When Cu4Mg2HfTiO8 (space group C2) (gap: HSE06, wavelength: 589, thickness: 500) is calculated with r2SCAN with independent particles and HSE06's gap, at long wavelengths, the long-wave refractive index by independent particles is 2.26 and the long-wave birefringence by independent particles is 0.120.

We ran Meep, on r2SCAN with the gap of HSE06 on Pb3MoO6 (space group P-1, no. 2) (gap: HSE06, wavelength: 193, period: 100, width: 30, height: 150) and found that its wire grid's extinction ratio at 193 nm is 38.3 dB and its wire grid's transmittance at 193 nm is 27 %.

When CaSO4 (space group Pmn21, no. 31) is calculated with hybrid DFT (HSE06), the theoretical least direct gap is 8.47 eV.

When LaNi2CuZn2 (space group Cmmm, no. 65) is calculated with DFT (PBEsol), the density is 8.15 g/cm³, the energy above competing phases is 27 meV/atom and the states at Fermi level is 0.55 per eV per atom.

We ran r2SCAN+rVV10 on the (11-23) surface of Po2Te3 (space group R-3m) (remark: perhaps lowered by a distortion) and found that its surface energy is 0.31 J/m2.

When the (0001) surface of La2RuOs3 (space group R-3m) is calculated with r2SCAN+rVV10, the surface energy is 1.52 J/m2.

When BeFeGeO4 (space group R3, no. 146) is calculated with r2SCAN+U, the bulk modulus is 138 GPa.

When FeIr5 (space group Cmmm, no. 65) is calculated with DFT (PBEsol), the largest spin polarisation along any direction of a current that phonons alone scatter is 0.00 %, the size of the mean spin polarisation of a current that phonons alone scatter is 0.00 % and the phonon-limited resistivity at 300 K along the best direction is 17.19 μΩ cm.

We ran DFT (r2SCAN) on MgZn2-type PrOs2 and found that its density is 15.21 g/cm³, its energy above competing phases is 10 meV/atom and its states at Fermi level is 0.97 per eV per atom.

When NaCdPO4 (space group Pnma, no. 62) is calculated with r2SCAN+rVV10, the density is 4.35 g/cm³, the energy above competing phases is -30 meV/atom and the cohesive energy is 4.73 eV/atom.

When HgPtO3 (space group Pmma) (temperature: 300) is calculated with Boltzmann equation in PET-MAD, on a structure that the potential relaxed and DFT didn't, the share of the lattice thermal conductivity that is tunnelling between modes at 300 K by the Boltzmann equation in a learned potential is 0.90 %, the share of the heat-carrying phonons' scattering that is by four-phonon collisions at 300 K by the Boltzmann equation in a learned potential is 6.8 %, the free path beyond which half of the heat is carried at 300 K by the Boltzmann equation in a learned potential is 32.4 nm, the lattice thermal conductivity along a at 300 K by the Boltzmann equation in a learned potential is 17.18 W/(m K), the lattice thermal conductivity along b at 300 K by the Boltzmann equation in a learned potential is 26.73 W/(m K) and the lattice thermal conductivity along c at 300 K by the Boltzmann equation in a learned potential is 7.31 W/(m K).

When ScTaMn3Co (space group P213, no. 198) is calculated with DFT (r2SCAN), the magnetic moment is 1.34 μB/atom.

We ran DD-RSH-CAM on LiVO3 (space group P21, no. 4) and found that its theoretical excess of the least direct gap over the band gap by DD-RSH-CAM is 0.06 eV.

When Ta3Co2Ni4Zn3 (space group P-3m1, no. 164) is calculated with r2SCAN, with independent particles, the film's extinction coefficient k at 365 nm is 2.83 and the film's refractive index n at 365 nm is 3.39.

When the (01-12) surface of La12Sc7Ga12SbO48 (space group R-3) is calculated with DFT (r2SCAN), the surface energy is 1.42 J/m2.

When Co2AlSi2 (space group P-3m1, no. 164) is calculated with DFT (r2SCAN), the volume is 12.0 Å³/atom.

We ran DFT (PBEsol) on TaB2 (space group R-3m) and found that its formation energy is -0.72 eV/atom. Experimentally, TaB2 (P6/mmm) has a formation enthalpy of -51.7 kcal/mol (298 K).

We ran hybrid DFT (HSE06) on Ag2BiZn2AlTe2O12 (space group I41/acd, no. 142) and found that its theoretical band gap is 2.75 eV.

When Cs2K5GaAs2 (space group C2/m, no. 12) (wavelength: 555, thickness: 200) is calculated with DFT (r2SCAN), the redness a* is 3, the yellowness b* is -17, the chroma C* is 17, the share of sunlight that a flat surface absorbs is 62 %, the transmittance of daylight through a film 200 nm thick is 11 % and the width of the hyperbolic range of photon energy is 0.25 eV.

When FeB2O4 (space group I-4, no. 82) is calculated with hybrid DFT (HSE06) (remark: without LO-TO splitting), the highest zone-center phonon is 996 cm-1.

When Hf3TaN4 (space group Pm-3m) is calculated with DFT (r2SCAN), the root-mean-square Fermi velocity is 10.38 10⁵ m/s, the plasma frequency along a is 9.08 eV, the plasma frequency along b is 9.08 eV and the plasma frequency along c is 9.08 eV.

We ran DFT (r2SCAN) on GdMgRuB6 (space group Pmma, no. 51) and found that its formation energy is -0.53 eV/atom.

We ran r2SCANh on HgAs2O6 (space group P-31m) and found that its theoretical band gap is 2.46 eV.

We ran r2SCAN's bands fitted to HSE06's (with spin-orbit coupling) on Hg2CdZnTe4 (space group I-42m, no. 121) (temperature: 600, bands: hse06, carriers: holes, doping: 19) and found that its band gap of the bands used, in HSE06 with spin-orbit coupling is 0.58 eV.